Computed values

compound; case; functional; remark; energy barrier for collective wall migration by one step (O remains in its cation tetrahedron) [mJ/m²]
(010)-oriented 180° domain boundary in polar orthorhombic ZrO2, space group Pca2_1; tetragonal pattern retained, polar layers in registry, ε_a = 0% and ε_b = -3% normal to the polar axis; LDA on r2SCAN+rVV10 geometries; "not checked against measurements; no true barrier, as the top lies below an end in this method; may be far too low, as this method favours a form midway through the step"; -0.6